| Compound | Space group | System | Method | Remark | Substitution energy E_sub [eV] |
|---|---|---|---|---|---|
| Pb₅SnTe₆ | No. 10 | Te-site Se (site 2 of 4), on 1 of 12 sublattice sites | PET-OMat-S (machine-learned potential) | - | -0.25 |
| ScGeTe3 | - | Se substituting for Te (next to 3 Ge and 3 Sc) in a sheet, 1 in 12 | r²SCAN | - | -0.68 |
| TaWSi | No. 62 | Ta-site Nb, on 1 of 8 sublattice sites | GGA-PBEsol | - | -0.16 |
| HfZr3Se6Te2 | P3m1 | Br substituting for Se (site 2 of 6), 1 in 18 | r²SCAN | doubtful: it includes the strain energy of another functional's geometry | 0.19 |